Relaxed structures from a DFT study of a regular Hf-O bond near the interface of amorphous HfO2 on monolayer WS2

They can include metastable forms and reference structures, such as a clean host or a free molecule. Learned potentials proposed many of the starting structures, and made any amorphous part.

A reaction's end (FH9Hf46O96S32W16), relaxed in HSE06+D3(BJ) under constraints:
200
Lattice="12.6808 0 0 0 10.9819 0 0 0 19.6542" pbc="T T T"
S 1.073 1.549 1.447
S 4.27 1.557 1.438
S 12.171 4.258 1.449
S 1.083 7.023 1.398
S 4.258 7.036 1.435
S 7.436 7.036 1.448
S 10.582 7.022 1.431
S 2.684 9.8 1.412
S 12.175 9.805 1.413
S 7.439 1.547 1.473
S 10.601 1.554 1.505
S 2.665 4.273 1.451
S 5.855 4.272 1.456
S 9.022 4.269 1.492
S 5.849 9.801 1.465
S 9.007 9.816 1.47
W 1.083 8.861 2.938
W 5.84 0.636 3.013
W 9.01 0.636 3.036
W 12.196 0.62 3.015
W 2.671 0.655 2.976
W 1.085 3.369 3.01
W 4.26 3.375 3
W 7.427 3.373 3.026
W 10.606 3.378 3.048
W 2.67 6.117 2.969
W 5.845 6.117 2.986
W 9.009 6.119 3.007
W 12.18 6.11 2.962
W 4.261 8.867 2.979
W 7.42 8.862 2.998
W 10.612 8.86 2.971
S 2.677 4.303 4.546
S 1.07 7.024 4.483
S 4.26 7.028 4.52
S 7.417 7.037 4.548
S 10.609 7.035 4.527
S 9.021 9.745 4.523
S 12.206 9.743 4.513
S 2.66 9.809 4.476
S 1.098 1.539 4.556
S 7.413 1.544 4.583
S 10.607 1.526 4.592
S 4.247 1.55 4.552
S 5.831 4.304 4.555
S 9.007 4.302 4.583
S 12.202 4.316 4.562
S 5.832 9.774 4.555
H 2.298 8.932 6.388
F 2.516 8.025 6.568
H 9.013 10.094 6.71
H 11.323 7.432 6.988
H 9.028 3.387 7.182
O 2.527 2.068 7.295
O 12.075 2.546 7.338
O 11.906 10.636 7.271
O 12.192 7.517 7.388
O 9.175 10.753 7.386
H 6.355 5.435 7.462
Hf 10.739 1.17 7.573
O 6.861 6.253 7.574
O 1.67 4.763 7.696
O 8.98 2.779 7.932
O 5.407 3.813 7.854
O 3.882 6.48 7.918
O 4.322 9.796 7.895
O 1.907 9.906 8.061
O 5.237 1.064 8.32
Hf 3.15 0.579 8.427
Hf 1.033 2.853 8.374
Hf 3.664 4.597 8.403
O 11.075 4.996 8.385
O 7.611 8.944 8.531
Hf 12.675 9.3 8.452
Hf 0.169 5.83 8.622
Hf 3.309 8.181 8.643
Hf 6.676 2.557 8.717
Hf 6.014 10.171 8.907
O 1.333 7.551 9.088
O 7.551 0.621 9.313
Hf 7.263 7.003 9.302
O 1.054 1.154 9.385
O 10.5 0.693 9.471
O 9.168 6.404 9.487
O 10.756 8.814 9.453
Hf 9.143 10.02 9.45
O 7.565 4.348 9.622
O 5.37 8.075 9.622
O 3.022 3.085 9.697
Hf 9.689 4.385 9.657
O 0.595 4.243 9.915
O 3.799 5.394 10.321
O 3.2 0.175 10.417
O 0.455 9.717 10.403
O 12.297 6.532 10.521
O 6.027 2.501 10.582
O 11.164 3.156 10.641
O 3.111 8.244 10.762
O 5.817 10.542 10.835
O 8.509 8.495 10.901
Hf 10.288 7.32 10.987
O 8.612 2.595 11.082
O 6.534 6.163 11.121
Hf 1.219 0.504 11.248
Hf 0.942 7.977 11.221
Hf 4.664 6.942 11.311
Hf 10.365 1.527 11.373
O 10.341 5.317 11.413
O 8.941 10.877 11.367
Hf 7.168 1.014 11.481
Hf 3.08 3.88 11.576
Hf 6.93 4.107 11.62
Hf 12.281 4.63 11.694
Hf 4.086 10.157 11.931
O 1.597 5.257 12.057
O 1.865 2.227 12.199
O 11.701 8.239 12.183
O 12.092 0.725 12.259
O 5.008 4.113 12.419
O 5.255 8.546 12.54
O 2.098 10.14 12.515
Hf 8.335 9.242 12.814
O 9.353 7.346 13.039
O 4.586 0.587 13.129
O 6.954 2.358 13.109
O 8.28 4.624 13.097
O 1.599 7.792 13.064
O 3.844 6.456 13.154
O 7.178 10.8 13.215
O 9.876 1.643 13.355
O 12.369 3.525 13.43
O 10.017 9.777 13.589
O 12.264 6.095 13.693
O 2.893 3.937 13.785
Hf 1.882 5.996 14.027
Hf 11.132 7.889 14.106
Hf 11.249 0.306 14.187
Hf 1.397 2.536 14.21
Hf 8.621 2.965 14.345
O 6.113 5.898 14.253
Hf 5.08 7.661 14.368
O 7.256 8.26 14.431
Hf 1.677 9.373 14.426
Hf 5.983 0.845 14.496
Hf 4.747 4.398 14.523
Hf 8.14 6.238 14.453
O 12.327 9.531 14.588
O 1.779 0.467 14.72
O 3.635 9.04 14.874
O 4.886 2.438 15.227
Hf 11.652 4.727 15.216
O 10.084 6.127 15.185
O 12.519 1.695 15.404
O 1.029 4.498 15.373
O 1.433 7.468 15.411
O 10.27 3.222 15.515
O 3.546 5.806 15.507
O 7.609 1.734 15.599
O 7.895 4.486 15.57
O 5.786 10.261 15.722
O 10.266 0.483 15.868
O 10.041 8.652 15.934
O 2.342 2.517 16.171
O 5.319 7.757 16.392
O 12.078 6.465 16.477
O 7.931 6.899 16.533
Hf 7.138 8.852 16.606
O 5.372 4.462 16.665
O 1.728 9.602 16.684
Hf 1.359 0.651 16.763
Hf 3.971 9.443 16.882
Hf 11.304 2.03 17.085
Hf 4.31 2.374 17.172
O 11.916 4.018 17.206
Hf 10.276 7.059 17.162
O 8.159 10.451 17.227
Hf 1.309 3.917 17.341
Hf 0.922 7.656 17.289
O 3.415 0.461 17.363
Hf 7.282 5.027 17.381
Hf 10.346 10.123 17.404
O 12.149 0.069 17.471
Hf 3.887 5.925 17.489
Hf 7.824 1.494 17.564
O 3.146 7.85 17.842
O 1.729 5.851 17.896
O 5.882 1.498 17.993
O 11.729 8.393 17.979
O 0.628 2.15 18.059
O 3.337 3.93 18.094
O 9.818 1.221 18.238
O 7.887 3.383 18.188
O 5.731 9.367 18.177
O 9.259 5.597 18.26
O 9.119 8.459 18.337
H 9.636 4.798 18.633
O 5.745 6.075 18.556
H 5.92 10.235 18.552
H 5.91 6.906 19.006
H 9.033 8.281 19.273

A reaction's end (FH9Hf46O96S32W16), relaxed in HSE06+D3(BJ):
200
Lattice="12.6808 0 0 0 10.9819 0 0 0 19.6542" pbc="T T T"
S 10.702 7.047 1.449
S 1.202 7.057 1.438
S 2.798 9.829 1.438
S 12.303 9.831 1.432
S 1.191 1.583 1.473
S 4.372 1.593 1.469
S 7.533 1.582 1.478
S 10.716 1.586 1.503
S 2.778 4.316 1.489
S 5.953 4.312 1.486
S 9.129 4.302 1.501
S 12.291 4.299 1.474
S 4.361 7.073 1.478
S 7.533 7.06 1.466
S 5.952 9.833 1.484
S 9.122 9.836 1.469
W 2.783 0.675 3.004
W 5.948 0.669 3.032
W 9.115 0.665 3.024
W 12.305 0.65 3.028
W 1.197 3.403 3.039
W 4.367 3.41 3.035
W 7.534 3.406 3.038
W 12.298 6.146 2.995
W 2.779 6.155 3.017
W 5.949 6.154 3.022
W 9.118 6.15 3.018
W 1.206 8.895 2.975
W 4.367 8.906 3.013
W 7.532 8.893 3.008
W 10.728 8.891 2.98
W 10.715 3.41 3.055
S 1.188 7.071 4.539
S 10.712 7.07 4.539
S 2.776 9.832 4.527
S 9.139 9.781 4.521
S 12.319 9.778 4.528
S 1.204 1.565 4.579
S 4.356 1.577 4.58
S 7.53 1.575 4.587
S 10.695 1.552 4.58
S 2.784 4.335 4.583
S 5.948 4.333 4.583
S 9.118 4.332 4.593
S 12.304 4.344 4.583
S 4.362 7.076 4.569
S 7.534 7.075 4.566
S 5.952 9.809 4.576
H 8.909 10.073 6.703
F 2.441 8.286 6.753
H 11.228 7.41 6.978
H 8.897 3.41 7.139
H 2.06 9.954 7.104
O 11.917 2.476 7.222
O 11.601 10.565 7.188
H 6.252 5.477 7.403
O 12.085 7.531 7.394
O 8.934 10.771 7.361
Hf 10.524 1.161 7.502
O 2.557 2.516 7.466
O 6.856 6.223 7.525
O 1.512 4.859 7.69
O 5.386 3.778 7.842
O 3.877 6.27 7.832
O 1.635 10.505 7.781
O 8.862 2.776 7.869
O 4.085 9.86 8.151
O 5.213 1.087 8.285
Hf 0.753 2.993 8.314
Hf 3.561 4.381 8.352
O 11.142 4.935 8.419
Hf 12.537 9.356 8.371
Hf 3.325 7.982 8.523
Hf 3.144 0.907 8.594
O 7.523 8.913 8.565
Hf 6.677 2.576 8.701
Hf 0.149 5.949 8.656
Hf 5.909 10.153 8.894
O 1.286 7.736 9.034
O 7.476 0.599 9.331
Hf 7.23 6.926 9.279
O 10.39 0.725 9.419
O 1.028 1.391 9.427
O 9.192 6.422 9.446
O 10.718 8.853 9.417
Hf 9.049 10.014 9.439
O 5.323 7.945 9.545
O 7.563 4.396 9.61
Hf 9.689 4.408 9.679
O 3.289 2.878 9.828
O 0.635 4.277 9.937
O 3.661 5.349 10.287
O 0.381 9.855 10.266
O 3.086 0.2 10.472
O 6.031 2.511 10.566
O 11.165 3.161 10.636
O 12.351 6.599 10.572
O 3.081 8.217 10.729
O 5.707 10.534 10.811
O 8.501 8.486 10.899
O 8.587 2.611 11.048
Hf 10.288 7.35 10.982
O 6.488 6.135 11.117
Hf 1.136 0.569 11.231
Hf 0.942 8.161 11.203
Hf 10.317 1.534 11.348
Hf 4.592 6.873 11.271
O 10.345 5.348 11.389
O 8.895 10.874 11.356
Hf 7.115 0.994 11.455
Hf 3.097 3.824 11.606
Hf 6.913 4.102 11.617
Hf 12.289 4.646 11.724
Hf 3.993 10.099 11.914
O 1.574 5.155 12.128
O 12.022 0.723 12.248
O 1.816 2.222 12.224
O 11.662 8.322 12.171
O 5.001 4.111 12.423
O 1.932 10.045 12.426
O 5.202 8.504 12.486
Hf 8.296 9.227 12.808
O 9.334 7.335 13.027
O 1.544 7.745 13.039
O 4.482 0.508 13.146
O 6.915 2.329 13.09
O 8.263 4.604 13.091
O 3.805 6.426 13.144
O 7.095 10.765 13.169
O 9.818 1.635 13.331
O 12.308 3.503 13.438
O 9.953 9.778 13.605
O 12.197 6.078 13.666
O 2.904 3.879 13.811
Hf 1.864 5.97 14.022
Hf 11.095 7.885 14.096
Hf 11.194 0.305 14.179
Hf 1.358 2.525 14.218
O 6.083 5.888 14.243
Hf 8.574 2.938 14.35
Hf 5.049 7.648 14.327
Hf 8.108 6.223 14.446
O 7.221 8.244 14.41
Hf 1.615 9.337 14.406
Hf 5.921 0.813 14.47
Hf 4.732 4.378 14.545
O 12.275 9.53 14.583
O 1.733 0.435 14.687
O 3.585 9.015 14.827
O 4.858 2.408 15.231
Hf 11.608 4.704 15.204
O 10.043 6.105 15.186
O 12.478 1.668 15.402
O 0.992 4.473 15.36
O 1.371 7.448 15.392
O 10.223 3.198 15.512
O 3.507 5.779 15.507
O 7.559 1.697 15.585
O 7.84 4.468 15.558
O 5.74 10.238 15.702
O 10.216 0.472 15.865
O 10.02 8.627 15.925
O 2.297 2.481 16.168
O 5.271 7.744 16.358
O 12.042 6.429 16.477
O 7.89 6.883 16.523
Hf 7.084 8.829 16.597
Hf 1.313 0.619 16.744
O 5.333 4.442 16.666
O 1.688 9.573 16.66
Hf 3.923 9.41 16.852
Hf 11.262 2.003 17.086
Hf 4.269 2.332 17.171
O 11.878 3.988 17.194
Hf 10.245 7.037 17.159
O 8.115 10.42 17.212
O 3.373 0.428 17.344
Hf 1.266 3.885 17.336
Hf 0.883 7.627 17.282
Hf 7.247 5.009 17.378
Hf 10.305 10.1 17.399
O 12.108 0.04 17.458
Hf 3.843 5.892 17.489
Hf 7.783 1.464 17.553
O 3.103 7.82 17.82
O 1.689 5.82 17.89
O 5.845 1.471 17.994
O 11.702 8.367 17.972
O 0.585 2.116 18.051
O 3.294 3.895 18.085
O 9.776 1.186 18.238
O 7.857 3.358 18.164
O 5.674 9.337 18.162
O 9.216 5.581 18.254
O 9.096 8.44 18.337
O 5.706 6.056 18.546
H 5.859 10.197 18.557
H 9.588 4.791 18.651
H 5.861 6.868 19.034
H 9.014 8.265 19.274
